Relaxed structures from a DFT study of interstitial Li at the Si core of the basal 90° Shockley partial in SiC (P63mc)

They can include metastable forms and reference structures, such as a clean host or a free molecule. Learned potentials proposed many of the starting structures, and made any amorphous part.

The defect in the dipole's cell (C448LiSi448, net moment 1 μB), relaxed in r2SCAN:
897
Lattice="19.5527 -20.1928 -1.5565 17.7566 20.1928 1.5522 0 0 12.3107" pbc="T T T"
Si 8.973 -2.386 -0.185
C 8.889 -5.503 -0.063
C 17.58 -17.964 -0.013
Si 19.372 -17.341 -0.007
C 19.456 -15.448 -0.01
Si 15.943 -14.793 -0.009
Si 21.244 -14.825 -0.012
C 15.973 -12.903 -0.01
C 21.285 -12.921 -0.013
Si 14.209 -12.273 -0.011
Si 19.514 -12.289 -0.012
Si 24.854 -12.312 -0.02
C 14.205 -10.4 -0.012
C 19.521 -10.396 -0.012
C 24.866 -10.399 -0.015
Si 12.43 -9.789 -0.014
Si 17.742 -9.766 -0.011
Si 23.083 -9.758 -0.013
Si 28.434 -9.765 -0.017
C 12.411 -7.915 -0.019
C 17.719 -7.873 -0.011
C 23.075 -7.847 -0.011
C 28.444 -7.835 -0.011
Si 8.883 -7.352 -0.035
Si 14.17 -7.282 -0.012
Si 19.488 -7.242 -0.01
Si 24.857 -7.205 -0.012
Si 30.237 -7.212 -0.02
C 14.129 -5.405 -0.009
C 19.434 -5.352 -0.009
C 24.829 -5.291 -0.008
C 30.265 -5.296 -0.024
Si 10.644 -4.887 -0.02
Si 5.409 -4.811 -0.021
Si 15.872 -4.748 -0.008
Si 21.197 -4.709 -0.012
Si 32.086 -4.692 -0.013
Si 26.621 -4.635 0.019
C 10.652 -3.056 -0.01
C 5.491 -2.926 -0.019
C 15.772 -2.857 -0.001
C 21.078 -2.813 -0.017
C 32.169 -2.786 -0.018
Si 13.986 -2.254 0.002
Si 3.79 -2.237 0.011
Si 19.259 -2.197 -0.009
Si 24.643 -2.116 0.01
Si 30.387 -2.109 -0.036
C 13.783 -0.366 0.026
C 19.051 -0.312 -0.005
C 36.013 -0.304 -0.004
C 26.572 -2.704 0.075
C 4.055 -0.345 0.072
Si 5.932 0.244 0.123
Si 11.989 0.229 0.07
Si 27.162 0.533 0.378
Si 9.404 0.204 1.201
C 8.072 -3.028 1.362
Si 25.02 0.562 1.359
C 8.967 2.095 1.412
C 20.233 -17.98 1.534
C 22.121 -15.466 1.529
C 16.809 -15.43 1.528
Si 23.92 -14.852 1.522
Si 18.586 -14.809 1.527
C 13.33 -12.877 1.529
C 18.626 -12.912 1.527
C 23.955 -12.939 1.521
Si 16.859 -12.281 1.527
Si 22.179 -12.297 1.525
C 11.55 -10.408 1.527
C 16.86 -10.397 1.527
C 22.191 -10.395 1.526
C 27.54 -10.411 1.521
Si 9.773 -9.806 1.524
Si 15.085 -9.775 1.527
Si 20.408 -9.764 1.527
Si 25.761 -9.758 1.524
C 9.764 -7.942 1.511
C 15.062 -7.892 1.525
C 20.389 -7.864 1.528
C 25.762 -7.833 1.528
Si 11.529 -7.324 1.526
Si 16.823 -7.257 1.528
Si 22.164 -7.232 1.527
Si 27.551 -7.195 1.532
C 6.257 -5.456 1.515
C 11.508 -5.463 1.529
C 16.771 -5.371 1.531
C 22.114 -5.336 1.528
C 27.559 -5.27 1.543
Si 8.029 -4.876 1.457
Si 13.241 -4.786 1.529
Si 18.524 -4.727 1.53
Si 23.885 -4.691 1.524
Si 29.395 -4.672 1.529
C 2.889 -2.871 1.541
C 13.166 -2.896 1.541
C 18.41 -2.833 1.532
C 23.754 -2.796 1.52
C 29.478 -2.773 1.529
Si 6.372 -2.357 1.526
Si 11.395 -2.31 1.525
Si 16.606 -2.216 1.54
Si 21.92 -2.176 1.525
Si 33.122 -2.174 1.528
C 21.687 -0.292 1.527
C 33.364 -0.283 1.503
Si 19.885 0.331 1.538
Si 35.165 0.338 1.525
Si 29.929 0.403 1.539
C 14.38 2.178 1.549
C 19.72 2.222 1.54
C 24.902 2.398 1.548
Si 5.181 2.796 1.544
Si 10.751 2.757 1.515
Si 16.15 2.822 1.544
Si 21.462 2.868 1.537
Si 31.862 2.897 1.543
C 5.249 4.697 1.535
C 10.688 4.66 1.53
C 16.067 4.713 1.541
C 21.395 4.751 1.544
C 31.924 4.783 1.546
Si 7.056 5.307 1.508
Si 12.468 5.315 1.538
Si 17.836 5.356 1.541
Si 23.145 5.409 1.55
Si 28.428 5.461 1.549
C 7.078 7.229 1.526
C 12.444 7.226 1.54
C 17.798 7.251 1.542
C 23.118 7.286 1.547
C 28.427 7.325 1.544
Si 10.655 7.852 1.536
Si 16.013 7.87 1.542
Si 21.341 7.889 1.544
Si 26.652 7.918 1.549
C 10.659 9.77 1.54
C 16.008 9.764 1.543
C 21.329 9.766 1.542
C 26.644 9.778 1.539
Si 14.23 10.401 1.542
Si 19.558 10.397 1.543
Si 24.868 10.385 1.54
C 14.253 12.307 1.545
C 19.572 12.287 1.544
C 24.866 12.251 1.535
Si 16.042 12.929 1.546
Si 21.348 12.9 1.542
C 16.097 14.823 1.548
C 21.39 14.781 1.543
Si 17.894 15.45 1.549
Si 27.703 -2.15 1.557
C 11.154 -0.421 1.591
C 1.345 -0.316 1.552
C 16.389 -0.331 1.557
Si 3.152 0.304 1.568
Si 14.567 0.285 1.582
C 3.354 2.194 1.551
C 30.085 2.294 1.562
Si 26.664 2.997 1.605
C 26.665 4.849 1.575
C 18.006 17.346 1.555
Si 16.259 17.995 1.553
C 6.745 -0.522 1.758
C 28.145 -0.244 1.768
C 8.277 -0.527 2.471
Li 26.366 -0.704 2.811
Si 8.808 -2.357 2.905
Si 8.883 -7.339 3.045
C 8.878 -5.479 3.02
Si 10.617 -4.831 3.049
Si 24.597 -2.178 3.047
C 30.828 -0.251 3.022
C 24.399 -0.246 3
Si 7.941 2.719 2.971
C 7.954 4.641 3.025
C 17.577 -17.963 3.067
Si 19.368 -17.341 3.069
C 19.454 -15.447 3.068
Si 15.955 -14.779 3.068
Si 21.242 -14.823 3.067
C 15.98 -12.895 3.068
C 21.284 -12.92 3.064
Si 14.212 -12.275 3.07
Si 19.512 -12.289 3.067
Si 24.855 -12.314 3.057
C 14.208 -10.402 3.068
C 19.52 -10.396 3.067
C 24.867 -10.4 3.063
Si 12.433 -9.794 3.065
Si 17.741 -9.767 3.067
Si 23.084 -9.759 3.065
Si 28.434 -9.764 3.062
C 12.418 -7.925 3.059
C 17.718 -7.874 3.067
C 23.075 -7.847 3.066
C 28.444 -7.834 3.071
Si 14.173 -7.283 3.063
Si 19.486 -7.244 3.067
Si 24.858 -7.205 3.066
Si 30.238 -7.213 3.074
C 14.132 -5.406 3.064
C 19.432 -5.353 3.069
C 24.828 -5.288 3.067
C 30.267 -5.295 3.083
Si 5.41 -4.817 3.065
Si 15.872 -4.746 3.07
Si 21.195 -4.712 3.068
Si 32.093 -4.701 3.074
Si 26.621 -4.632 3.071
C 5.496 -2.94 3.073
C 10.575 -2.936 3.056
C 15.769 -2.853 3.077
C 21.074 -2.818 3.068
C 32.187 -2.806 3.079
C 26.571 -2.692 3.071
Si 3.785 -2.247 3.081
Si 13.977 -2.247 3.084
Si 19.256 -2.199 3.073
Si 30.424 -2.112 3.074
C 13.697 -0.366 3.139
C 3.973 -0.35 3.11
C 19.042 -0.315 3.071
C 36.002 -0.301 3.077
Si 5.765 0.241 3.146
Si 0.505 0.323 3.095
Si 17.242 0.312 3.084
Si 22.535 0.363 3.051
Si 32.573 0.364 3.052
C 6.068 2.131 3.067
C 11.661 2.12 3.085
C 17.067 2.205 3.081
C 22.349 2.247 3.08
C 32.714 2.258 3.078
Si 2.487 2.83 3.092
Si 13.451 2.782 3.089
Si 18.82 2.845 3.078
Si 24.061 2.94 3.1
Si 34.49 2.874 3.078
Si 29.294 3.017 3.095
C 13.376 4.681 3.079
C 18.74 4.731 3.08
C 24.029 4.806 3.1
C 29.307 4.863 3.086
Si 9.758 5.278 3.064
Si 15.156 5.335 3.081
Si 20.499 5.376 3.082
Si 25.783 5.449 3.108
Si 31.078 5.444 3.084
C 9.759 7.207 3.074
C 15.122 7.238 3.081
C 20.463 7.263 3.082
C 25.77 7.313 3.091
Si 7.978 7.861 3.068
Si 13.333 7.859 3.081
Si 18.683 7.879 3.081
Si 23.994 7.906 3.086
Si 29.313 7.921 3.083
C 13.333 9.765 3.082
C 18.672 9.765 3.081
C 23.983 9.771 3.08
Si 11.555 10.416 3.08
Si 16.899 10.399 3.082
Si 22.211 10.392 3.081
C 11.571 12.339 3.083
C 16.92 12.297 3.084
C 22.217 12.271 3.08
Si 13.369 12.948 3.083
Si 18.7 12.918 3.084
Si 23.99 12.869 3.073
C 13.414 14.849 3.084
C 18.754 14.808 3.086
Si 20.54 15.428 3.084
Si 15.225 15.466 3.087
C 15.331 17.364 3.089
Si 18.912 17.981 3.095
Si 11.819 0.22 3.186
C 27.537 2.405 3.156
Si 27.984 0.645 3.505
Si 8.338 0.214 4.293
C 8.057 -3.006 4.495
Si 30.026 0.549 4.499
C 8.795 2.081 4.502
C 20.231 -17.977 4.608
Si 22.038 -17.358 4.612
C 22.12 -15.464 4.604
C 16.807 -15.433 4.608
Si 23.919 -14.851 4.596
Si 18.586 -14.809 4.609
C 13.325 -12.888 4.608
C 18.625 -12.912 4.607
C 23.955 -12.939 4.597
Si 16.859 -12.28 4.608
Si 22.179 -12.297 4.602
C 11.55 -10.409 4.604
C 16.86 -10.396 4.607
C 22.191 -10.395 4.604
C 27.539 -10.411 4.598
Si 9.774 -9.807 4.599
Si 15.085 -9.774 4.606
Si 20.408 -9.763 4.605
Si 25.761 -9.757 4.602
C 9.765 -7.944 4.584
C 15.061 -7.89 4.604
C 20.391 -7.862 4.606
C 25.762 -7.831 4.606
Si 11.528 -7.322 4.589
Si 16.822 -7.256 4.606
Si 22.167 -7.228 4.606
Si 27.547 -7.184 4.61
C 6.257 -5.462 4.597
C 11.507 -5.458 4.582
C 16.77 -5.371 4.608
C 22.12 -5.33 4.607
C 27.537 -5.246 4.62
Si 8.021 -4.867 4.556
Si 13.247 -4.798 4.603
Si 18.523 -4.727 4.609
Si 23.895 -4.685 4.611
Si 29.346 -4.616 4.608
C 2.892 -2.865 4.621
C 13.181 -2.918 4.612
C 18.408 -2.834 4.612
C 23.787 -2.78 4.613
C 29.345 -2.638 4.606
Si 11.414 -2.364 4.625
Si 6.376 -2.298 4.609
Si 16.608 -2.217 4.616
Si 21.929 -2.175 4.607
Si 33.133 -2.173 4.611
C 1.361 -0.317 4.642
C 16.402 -0.331 4.623
C 21.686 -0.295 4.58
C 33.364 -0.281 4.61
Si 14.592 0.287 4.64
Si 19.883 0.328 4.601
Si 35.164 0.34 4.62
Si 25.09 0.417 4.622
C 3.368 2.189 4.635
C 14.396 2.18 4.622
C 19.716 2.22 4.615
C 24.952 2.298 4.63
C 30.156 2.402 4.627
Si 10.681 2.684 4.598
Si 5.201 2.782 4.628
Si 16.158 2.825 4.62
Si 21.456 2.868 4.618
Si 31.906 2.946 4.623
C 10.654 4.619 4.609
C 5.256 4.687 4.615
C 16.071 4.714 4.619
C 21.392 4.752 4.62
C 31.946 4.815 4.621
Si 7.063 5.293 4.587
Si 12.451 5.295 4.615
Si 17.839 5.357 4.619
Si 23.139 5.42 4.628
Si 28.429 5.454 4.635
C 7.081 7.221 4.604
C 12.436 7.215 4.617
C 17.799 7.252 4.62
C 23.115 7.293 4.624
C 28.427 7.32 4.625
Si 10.653 7.852 4.614
Si 16.014 7.87 4.619
Si 21.339 7.892 4.622
Si 26.653 7.917 4.628
C 10.659 9.771 4.617
C 16.008 9.765 4.62
C 21.327 9.768 4.62
C 26.644 9.776 4.616
Si 14.231 10.403 4.62
Si 19.557 10.397 4.621
Si 24.869 10.386 4.617
C 14.253 12.31 4.622
C 19.571 12.287 4.622
C 24.867 12.256 4.612
Si 16.042 12.93 4.623
Si 21.347 12.899 4.62
C 16.097 14.824 4.625
C 21.389 14.779 4.621
Si 17.893 15.452 4.626
C 18.005 17.349 4.633
Si 16.255 17.996 4.63
Si 27.413 -2.083 4.686
C 6.593 -0.402 4.688
Si 3.18 0.299 4.667
Si 26.668 2.989 4.679
C 26.662 4.843 4.652
C 11.023 -0.534 4.835
C 26.904 -0.219 4.768
C 9.482 -0.554 5.512
Si 8.973 -2.386 5.97
C 17.581 -17.964 6.144
Si 19.372 -17.341 6.149
C 19.456 -15.448 6.146
Si 15.942 -14.794 6.147
Si 21.244 -14.825 6.144
C 15.972 -12.903 6.145
C 21.285 -12.921 6.143
Si 14.208 -12.274 6.145
Si 19.513 -12.289 6.144
Si 24.854 -12.312 6.135
C 14.205 -10.4 6.144
C 19.521 -10.396 6.144
C 24.866 -10.399 6.14
Si 12.43 -9.789 6.142
Si 17.742 -9.766 6.145
Si 23.084 -9.758 6.142
Si 28.434 -9.764 6.138
C 12.411 -7.916 6.137
C 17.719 -7.873 6.145
C 23.076 -7.846 6.144
C 28.443 -7.833 6.144
Si 8.883 -7.352 6.12
Si 14.17 -7.282 6.143
Si 19.488 -7.242 6.146
Si 24.858 -7.203 6.146
Si 30.237 -7.21 6.138
C 8.889 -5.503 6.092
C 14.129 -5.405 6.146
C 19.433 -5.352 6.147
C 30.263 -5.292 6.134
Si 10.644 -4.887 6.136
Si 5.409 -4.811 6.134
Si 15.872 -4.748 6.148
Si 21.197 -4.71 6.147
Si 32.085 -4.692 6.144
C 10.652 -3.056 6.146
C 5.491 -2.926 6.136
C 21.078 -2.813 6.147
C 32.167 -2.786 6.14
Si 30.384 -2.109 6.133
C 24.228 -0.264 6.104
C 30.658 -0.218 6.097
Si 22.481 0.352 6.129
Si 32.513 0.375 6.136
C 11.687 2.121 6.141
Si 7.952 2.722 6.09
C 7.958 4.644 6.125
Si 9.758 5.282 6.144
Si 7.978 7.861 6.146
C 24.829 -5.288 6.151
Si 26.62 -4.623 6.182
C 15.772 -2.857 6.155
C 26.565 -2.683 6.239
Si 13.986 -2.254 6.158
Si 3.791 -2.237 6.166
Si 19.259 -2.198 6.15
Si 24.641 -2.117 6.17
C 13.782 -0.366 6.182
C 4.055 -0.345 6.227
C 19.051 -0.312 6.152
C 36.014 -0.304 6.152
Si 11.989 0.229 6.225
Si 0.501 0.324 6.168
Si 17.236 0.312 6.165
C 6.099 2.14 6.183
C 17.065 2.204 6.161
C 22.342 2.247 6.151
C 32.705 2.258 6.16
C 27.517 2.356 6.224
Si 13.463 2.794 6.152
Si 18.821 2.842 6.158
Si 24.059 2.941 6.157
Si 34.486 2.869 6.16
Si 29.276 2.954 6.18
C 13.381 4.688 6.155
C 18.739 4.729 6.158
C 24.027 4.807 6.16
C 29.294 4.824 6.171
Si 15.159 5.338 6.156
Si 20.499 5.374 6.16
Si 25.783 5.448 6.184
Si 31.067 5.426 6.162
C 9.759 7.21 6.151
C 15.124 7.24 6.157
C 20.463 7.262 6.16
C 25.769 7.313 6.169
Si 13.334 7.858 6.155
Si 18.683 7.879 6.159
Si 23.994 7.906 6.164
Si 29.313 7.922 6.162
C 13.334 9.764 6.157
C 18.672 9.765 6.16
C 23.983 9.772 6.157
Si 11.556 10.411 6.158
Si 16.899 10.399 6.16
Si 22.211 10.391 6.158
C 11.576 12.329 6.162
C 16.919 12.297 6.161
C 22.217 12.27 6.158
Si 13.371 12.946 6.163
Si 18.701 12.919 6.161
Si 23.991 12.867 6.153
C 13.42 14.846 6.167
C 18.754 14.809 6.164
Si 20.54 15.431 6.163
Si 15.228 15.466 6.166
C 15.337 17.364 6.17
Si 18.915 17.981 6.175
Si 5.932 0.244 6.278
Si 27.166 0.542 6.524
Si 9.404 0.204 7.356
C 8.072 -3.028 7.518
Si 8.029 -4.876 7.612
Si 25.079 0.531 7.559
C 8.967 2.095 7.568
C 20.233 -17.98 7.69
C 22.121 -15.466 7.685
C 16.807 -15.431 7.684
Si 23.92 -14.852 7.677
Si 18.585 -14.809 7.683
C 13.327 -12.882 7.685
C 18.625 -12.912 7.683
C 23.955 -12.939 7.676
Si 16.858 -12.282 7.683
Si 22.179 -12.297 7.681
C 11.549 -10.41 7.682
C 16.86 -10.397 7.683
C 22.191 -10.395 7.681
C 27.54 -10.411 7.676
Si 9.773 -9.806 7.679
Si 15.085 -9.776 7.683
Si 20.408 -9.763 7.683
Si 25.761 -9.757 7.679
C 9.765 -7.942 7.667
C 15.062 -7.893 7.681
C 20.391 -7.862 7.684
C 25.763 -7.834 7.683
Si 11.529 -7.324 7.681
Si 16.823 -7.257 7.684
Si 22.166 -7.228 7.683
Si 27.55 -7.191 7.687
C 6.257 -5.456 7.671
C 11.508 -5.463 7.684
C 16.771 -5.371 7.686
C 22.118 -5.332 7.685
C 27.557 -5.269 7.698
Si 13.24 -4.786 7.684
Si 18.524 -4.727 7.686
Si 23.891 -4.678 7.688
Si 29.386 -4.658 7.686
C 2.89 -2.871 7.697
C 13.166 -2.896 7.696
C 18.409 -2.833 7.689
C 23.775 -2.783 7.69
C 29.454 -2.76 7.688
Si 6.372 -2.357 7.681
Si 11.395 -2.31 7.681
Si 16.606 -2.216 7.696
Si 21.935 -2.175 7.687
Si 33.122 -2.174 7.685
C 11.154 -0.421 7.747
C 1.345 -0.316 7.707
C 16.388 -0.331 7.712
C 21.689 -0.293 7.684
C 33.368 -0.283 7.664
Si 3.152 0.304 7.724
Si 14.567 0.285 7.737
Si 19.888 0.33 7.695
Si 35.167 0.338 7.683
Si 29.931 0.401 7.688
C 3.354 2.194 7.707
C 14.38 2.178 7.704
C 19.721 2.221 7.696
C 30.084 2.291 7.716
C 24.909 2.384 7.704
Si 5.181 2.796 7.699
Si 10.751 2.757 7.67
Si 16.15 2.822 7.7
Si 21.464 2.867 7.694
Si 31.86 2.896 7.7
C 5.249 4.697 7.691
C 10.687 4.659 7.685
C 16.066 4.713 7.697
C 21.395 4.751 7.699
C 26.665 4.847 7.73
C 31.923 4.782 7.701
Si 7.056 5.307 7.663
Si 12.468 5.315 7.694
Si 17.836 5.356 7.697
Si 23.145 5.407 7.707
Si 28.427 5.459 7.705
C 7.078 7.229 7.681
C 12.444 7.226 7.695
C 17.798 7.251 7.698
C 23.118 7.285 7.703
C 28.427 7.323 7.7
Si 10.655 7.852 7.692
Si 16.013 7.87 7.697
Si 21.341 7.889 7.699
Si 26.652 7.918 7.705
C 10.658 9.771 7.696
C 16.008 9.764 7.698
C 21.329 9.766 7.697
C 26.644 9.778 7.694
Si 14.23 10.401 7.698
Si 19.558 10.397 7.698
Si 24.868 10.384 7.695
C 14.253 12.307 7.701
C 19.572 12.287 7.699
C 24.866 12.251 7.69
Si 16.042 12.929 7.701
Si 21.348 12.9 7.697
C 16.098 14.823 7.704
C 21.39 14.781 7.698
Si 17.894 15.45 7.704
C 18.007 17.346 7.711
Si 16.259 17.995 7.709
Si 27.661 -2.09 7.762
Si 26.662 2.993 7.76
C 6.745 -0.522 7.914
C 28.154 -0.237 7.887
C 8.277 -0.527 8.627
Si 8.808 -2.357 9.061
Si 7.941 2.719 9.127
C 17.575 -17.964 9.223
Si 19.366 -17.341 9.225
C 19.453 -15.448 9.223
Si 15.95 -14.783 9.223
Si 21.242 -14.823 9.222
C 15.978 -12.897 9.224
C 21.284 -12.92 9.22
Si 14.21 -12.277 9.225
Si 19.512 -12.288 9.222
Si 24.855 -12.314 9.213
C 14.207 -10.404 9.223
C 19.52 -10.395 9.222
C 24.867 -10.4 9.218
Si 12.433 -9.794 9.22
Si 17.742 -9.767 9.222
Si 23.084 -9.758 9.22
Si 28.434 -9.764 9.217
C 12.418 -7.926 9.215
C 17.719 -7.874 9.223
C 23.076 -7.846 9.222
C 28.444 -7.835 9.225
Si 8.883 -7.339 9.201
Si 14.172 -7.283 9.218
Si 19.488 -7.243 9.223
Si 24.859 -7.203 9.222
Si 30.237 -7.21 9.228
C 8.878 -5.479 9.175
C 14.132 -5.406 9.219
C 19.433 -5.352 9.225
C 24.832 -5.291 9.222
C 30.265 -5.293 9.236
Si 5.41 -4.817 9.22
Si 10.617 -4.831 9.204
Si 15.872 -4.746 9.225
Si 21.197 -4.709 9.223
Si 32.09 -4.699 9.228
Si 26.623 -4.625 9.227
C 5.496 -2.94 9.228
C 10.574 -2.936 9.211
C 15.768 -2.853 9.232
C 21.079 -2.817 9.224
C 32.184 -2.804 9.234
C 26.573 -2.691 9.229
Si 3.786 -2.247 9.236
Si 13.977 -2.247 9.24
Si 19.26 -2.199 9.228
Si 24.684 -2.119 9.197
Si 30.416 -2.113 9.226
C 19.041 -0.315 9.225
C 30.819 -0.25 9.177
C 36.003 -0.302 9.234
C 24.409 -0.237 9.153
Si 17.242 0.312 9.239
Si 22.549 0.362 9.203
Si 32.564 0.363 9.211
C 6.068 2.131 9.222
C 11.661 2.12 9.241
C 17.067 2.205 9.236
C 22.35 2.248 9.235
C 32.71 2.256 9.234
Si 2.487 2.83 9.248
Si 13.451 2.782 9.244
Si 18.82 2.845 9.232
Si 34.487 2.872 9.235
C 7.954 4.641 9.181
C 13.376 4.681 9.235
C 18.739 4.731 9.235
C 29.3 4.85 9.24
Si 9.758 5.278 9.219
Si 15.156 5.335 9.236
Si 20.498 5.376 9.237
Si 31.072 5.436 9.24
C 9.759 7.207 9.229
C 15.122 7.238 9.236
C 20.463 7.264 9.237
C 25.771 7.311 9.247
Si 7.978 7.861 9.224
Si 13.333 7.859 9.236
Si 18.683 7.879 9.236
Si 23.995 7.905 9.241
Si 29.312 7.92 9.239
C 13.333 9.766 9.237
C 18.672 9.765 9.237
C 23.984 9.771 9.235
Si 11.554 10.416 9.235
Si 16.899 10.399 9.237
Si 22.212 10.391 9.236
C 11.571 12.34 9.238
C 16.92 12.297 9.239
C 22.217 12.271 9.235
Si 13.369 12.949 9.238
Si 18.701 12.918 9.239
Si 23.991 12.869 9.229
C 13.414 14.849 9.24
C 18.755 14.808 9.242
Si 20.54 15.428 9.24
Si 15.225 15.466 9.242
C 15.331 17.364 9.245
C 13.697 -0.366 9.294
C 3.973 -0.35 9.266
Si 5.765 0.241 9.301
Si 11.818 0.22 9.342
Si 0.506 0.323 9.251
C 27.523 2.374 9.306
Si 24.067 2.932 9.254
Si 29.276 2.997 9.251
C 24.03 4.802 9.255
Si 25.783 5.444 9.264
Si 18.913 17.981 9.25
Si 27.876 0.562 9.602
Si 8.338 0.214 10.449
Si 29.966 0.537 10.632
C 9.765 -7.944 10.739
Si 11.528 -7.322 10.745
C 11.507 -5.458 10.737
Si 8.021 -4.867 10.711
C 8.057 -3.006 10.651
C 21.682 -0.294 10.729
Si 25.112 0.393 10.748
C 8.795 2.081 10.658
Si 7.063 5.293 10.742
C 20.231 -17.978 10.763
Si 22.038 -17.358 10.767
C 22.12 -15.464 10.759
C 16.806 -15.434 10.763
Si 23.919 -14.851 10.752
Si 18.585 -14.809 10.763
C 13.324 -12.889 10.764
C 18.625 -12.912 10.761
C 23.955 -12.939 10.752
Si 16.859 -12.281 10.763
Si 22.179 -12.297 10.757
C 11.55 -10.41 10.759
C 16.86 -10.396 10.762
C 22.191 -10.395 10.759
C 27.54 -10.412 10.753
Si 9.774 -9.807 10.754
Si 15.085 -9.774 10.76
Si 20.409 -9.762 10.76
Si 25.761 -9.757 10.756
C 15.062 -7.89 10.759
C 20.392 -7.86 10.761
C 25.762 -7.833 10.76
Si 16.823 -7.256 10.761
Si 22.169 -7.225 10.761
Si 27.547 -7.186 10.763
C 6.257 -5.462 10.752
C 16.77 -5.371 10.763
C 22.125 -5.325 10.761
C 27.539 -5.254 10.774
Si 13.247 -4.798 10.758
Si 18.523 -4.727 10.763
Si 23.902 -4.671 10.758
Si 29.343 -4.614 10.761
C 2.892 -2.865 10.777
C 13.18 -2.918 10.768
C 18.407 -2.834 10.766
C 23.811 -2.767 10.753
C 29.341 -2.638 10.76
Si 11.414 -2.364 10.781
Si 6.376 -2.298 10.764
Si 16.608 -2.217 10.771
Si 21.945 -2.173 10.755
Si 33.132 -2.174 10.763
Si 27.387 -2.07 10.818
C 6.593 -0.402 10.843
C 1.361 -0.317 10.798
C 16.402 -0.331 10.778
C 33.359 -0.282 10.767
Si 3.18 0.299 10.823
Si 14.592 0.287 10.795
Si 19.883 0.328 10.753
Si 35.16 0.339 10.776
C 3.368 2.189 10.79
C 14.396 2.18 10.777
C 19.715 2.22 10.77
C 24.952 2.288 10.787
C 30.139 2.387 10.78
Si 10.681 2.684 10.753
Si 5.202 2.782 10.784
Si 16.158 2.825 10.775
Si 21.456 2.868 10.769
Si 31.891 2.937 10.777
Si 26.667 2.973 10.832
C 10.654 4.619 10.765
C 5.256 4.687 10.77
C 16.071 4.714 10.774
C 21.392 4.753 10.775
C 26.663 4.833 10.807
C 31.94 4.808 10.776
Si 12.451 5.295 10.771
Si 17.839 5.357 10.774
Si 23.139 5.42 10.78
Si 28.427 5.448 10.789
C 7.081 7.221 10.759
C 12.436 7.215 10.772
C 17.799 7.252 10.775
C 23.114 7.293 10.779
C 28.427 7.316 10.78
Si 10.653 7.852 10.769
Si 16.014 7.87 10.774
Si 21.339 7.892 10.776
Si 26.653 7.915 10.782
C 10.659 9.77 10.772
C 16.008 9.765 10.775
C 21.327 9.768 10.775
C 26.644 9.775 10.772
Si 14.231 10.403 10.775
Si 19.557 10.397 10.776
Si 24.869 10.386 10.772
C 14.253 12.31 10.777
C 19.572 12.287 10.777
C 24.867 12.256 10.767
Si 16.042 12.93 10.778
Si 21.347 12.899 10.775
C 16.097 14.824 10.78
C 21.389 14.779 10.777
Si 17.893 15.452 10.781
C 18.006 17.349 10.788
Si 16.256 17.996 10.786
C 11.023 -0.534 10.991
C 26.887 -0.238 10.962
C 9.482 -0.554 11.668
C 24.213 -0.262 12.239
C 30.633 -0.217 12.246
Si 7.952 2.722 12.245
Si 0.5 0.324 12.323
Si 17.236 0.312 12.32
Si 22.471 0.354 12.273
Si 32.498 0.374 12.286
C 6.099 2.14 12.339
C 11.688 2.121 12.296
C 17.065 2.204 12.316
C 22.338 2.249 12.305
C 32.699 2.256 12.313
Si 13.463 2.794 12.307
Si 18.82 2.842 12.312
Si 24.056 2.946 12.302
Si 29.272 2.949 12.334
Si 34.482 2.867 12.314
C 7.958 4.644 12.28
C 13.381 4.688 12.31
C 18.739 4.73 12.313
C 24.026 4.809 12.313
C 29.292 4.82 12.327
Si 9.759 5.281 12.299
Si 15.159 5.338 12.311
Si 20.499 5.374 12.315
Si 25.784 5.446 12.336
Si 31.065 5.423 12.317
C 9.759 7.209 12.306
C 15.124 7.24 12.313
C 20.463 7.263 12.316
C 25.77 7.312 12.323
Si 7.978 7.861 12.301
Si 13.334 7.858 12.31
Si 18.683 7.879 12.315
Si 23.994 7.905 12.318
Si 29.313 7.921 12.316
C 13.335 9.764 12.312
C 18.672 9.765 12.315
C 23.984 9.771 12.312
Si 11.556 10.411 12.312
Si 16.899 10.399 12.315
Si 22.211 10.391 12.313
C 11.576 12.329 12.315
C 16.919 12.297 12.317
C 22.217 12.27 12.313
Si 13.371 12.946 12.318
Si 18.701 12.919 12.316
Si 23.991 12.866 12.308
C 13.42 14.846 12.321
C 18.754 14.809 12.319
Si 20.54 15.431 12.318
Si 15.227 15.466 12.321
C 15.337 17.364 12.324
Si 18.915 17.981 12.331
C 27.511 2.348 12.389
